{"compound": "Si₀.₅Ge₀.₅(100) 2×1 with a single F bonded to each dimer atom", "system": "etch step (*Ge)(*Si)(*SiF)GeF + F(g) → (*Ge)(*Si)GeF2 + *SiF• (F• breaking the Ge-Si dimer bond, from the Ge side), at a site where one Ge atom starts bonded to F at 1.74, Si at 2.40, Si at 2.47, Ge at 2.44 Å, 1.22 nm² cell", "method": "r²SCAN+rVV10", "remark": "its electronic state is in doubt; one random arrangement of the alloy; the saddle covers only a later part of the step", "r(Ge-F) at the TS, bond formed [Å]": 1.79, "r(Ge-Si) at the TS, bond broken [Å]": 2.72, "lower bound on the magnitude of the transition-state imaginary frequency [cm-1]": 115}